Computed values

free-standing (010) slab of monoclinic (P21/c) ZrO2 with 6 cation layers, under +3% biaxial strain, clean surfaces by HSE06 on r2SCAN+rVV10 geometries (remark: not checked against measurements; the k-mesh can miss a band edge) -> average bulk-based EA of the two surfaces 3.38 eV